Calculated properties

ordered InP₀.₅As₀.₅ (space group Pca2₁) | r2SCAN+rVV10 (remark: doubtful: the gap is so narrow that the bands may be crossed or inverted) | computed lowest direct bandgap 0.085 eV
Ag6ZnSn2 (space group Immm), neutral Zn-on-Ag antisite (11-fold site), 27-atom cell | r2SCAN+rVV10 | density of states within about 0.4 eV of the Fermi energy 0.293 states/eV per atom
ScMoC2, (11-20) film, about 8 Å thick (on the ordered crystal's own axes), with Y for the outermost Sc | HSE06 (remark: doubtful) | E_vac − EF 3.06 eV
Sr₂SnTiO₆ (space group Fm3̄m) | PBEsol (remark: doubtful) | hole effective mass (harmonic mean over directions) 1.074 m_e
HfW₂Sn (space group P2₁/m) | BLYP | density of states within about 0.4 eV of the Fermi energy 0.555 states/eV per atom
Sc4GaAlN2 (space group P-6m2) | HSE06 (remark: doubtful: it includes the strain energy of another functional's geometry) | ΔEf -1.27 eV/atom
MgCu₂SiSe₃Te (space group Cm) | PBEsol | conduction-band effective mass 0.11 m_e
ZrTi₂SnS₈ (space group P3m1) | r2SCAN+D3(BJ) | unit-cell edge length a 3.547 Å | unit cell dimension c 23.44 Å
Mg₄Y₃Cu₂(100) slab (space group C2/m), d_slab = 7.7 Å | PET-OMAD-S (machine-learned potential) | surface energy per unit area 0.78 J/m2
Mo8Ru (space group I4/mmm), (110) surface, 13.2 Å film | HSE06 | E_vac − EF 4.82 eV
LaAu₂, (110) thin film, roughly 8 Å in thickness, outermost Au sites occupied by Pt | PBEsol | average nearest-neighbour interatomic distance 2.728 Å | vertical distance between the top and bottom atoms 6.872 Å | dNN between a substituted site and the rest of the film 2.689 Å
Pd9Cu2Bi (space group P4/mmm), neutral Pd vacancy (site 3 of 4), 24-atom cell, from the pure elements | HSE06 (remark: doubtful: it includes the strain energy of another functional's geometry) | defect formation enthalpy ΔHf 1.26 eV
B₄AlP₃As₂ (space group Imm2) | r²SCAN | unit-cell edge length a 3.383 Å | lattice constant b 17.09 Å | unit cell dimension c 4.869 Å | density ρ 3.691 g/cc | average nearest-neighbour interatomic distance 2.024 Å | mean P–neighbor distance (2 nearest neighbors) 1.988 Å
AuAsTe(100) slab (space group P2₁/c), d_slab = 12.3 Å | LDA (remark: doubtful: it includes the strain energy of another functional's geometry) | surface energy per unit area 0.57 J/m2
Ti₃MoCu₂ (space group P4/mmm) | EAM (force field) (remark: doubtful: it relaxed to a cell whose proportions differ from the given one's by over 8%) | compression modulus 127 GPa
IrCuAl₂ (space group Cmme), point defect Cu_Al× (14-fold site), 32-site supercell, all Δμ = 0 relative to the elemental phases | PBEsol | defect formation enthalpy ΔHf 1.42 eV
Ti₃NbAl₂C₂ (space group P3m1), point defect V_Ti× (site 2 of 3), 32-site supercell, all Δμ = 0 relative to the elemental phases | PBEsol | defect formation enthalpy ΔHf 5.97 eV
CaMgAu₂(112̄0) slab (space group R3̄m), d_slab = 11.6 Å | r²SCAN | E_vac − EF 3.55 eV
SrCd2, (110) film, about 11 Å thick, with Ag for the outermost Cd | PBEsol | average nearest-neighbour interatomic distance 2.968 Å | vertical distance between the top and bottom atoms 9.398 Å | dNN between a substituted site and the rest of the film 2.733 Å
orthorhombic Ag₃Sn(100) slab, d_slab = 4.8 Å | PET-MAD-S 1.6 (machine-learned potential) | surface energy per unit area 0.68 J/m2
cubic perovskite KCuF₃, point defect V_F×, 40-site supercell, all Δμ = 0 relative to the elemental phases | rMS-RPBEl (remark: doubtful: it includes the strain energy of another functional's geometry) | defect formation enthalpy ΔHf 2.58 eV
Ca₂WO₅(001) slab (space group C2), d_slab = 10.7 Å | r²SCAN | surface energy per unit area 0.68 J/m2
Ba₂Sr₇ (space group P3̄m1), point defect V_Ba×, 36-atom supercell | LDA | density of states within about 0.4 eV of the Fermi energy 1.132 states/eV per atom
Ge2SeTe (space group Cm), (010) surface, 8.1 Å film | LAK | E_vac − E_CBM 3.99 eV
YGa₅Al (space group P4/mmm), point defect Ca_Y, 25% Ca-doped | TASK | density of states within about 0.4 eV of the Fermi energy 0.314 states/eV per atom
AuCu3In (space group Imma), (100) surface, 8.2 Å film | r2SCAN+SOC | E_vac − EF 4.54 eV
SrCaGe (space group P31m), Ba substituting for Sr, 1 in 9 | HSE06 | computed HOMO-LUMO energy gap ΔEHL 0.197 eV
LaY₃O₆ (space group R3), point defect V_O× (site 2 of 2), 30-atom supercell | r²SCAN | mean outward relaxation of the nearest neighbours around the defect 0.072 Å | maximum change in position of a host atom 0.132 Å
Li₂O(101) slab (space group P4₂/mnm), d_slab = 12.4 Å | HISS | E_vac − E_CBM 0.74 eV
Ba4SbI5 (space group C2/m) | HSE06 | ΔEf -1.92 eV/atom
MgTiPd₁₄ (space group P4/mmm) | PBEsol | density of states within about 0.4 eV of the Fermi energy 1.065 states/eV per atom
BaNiGe (space group P4/nmm) | PBEsol | single-crystal elastic constant C33 22.72 GPa | single-crystal elastic constant C44 7.47 GPa | Voigt-Reuss-Hill Poisson ratio ν_VRH 0.250 | polycrystalline P-wave velocity 2.711 km s⁻¹ | vt (polycrystal) 1.565 km s⁻¹ | θD^el 173.0 K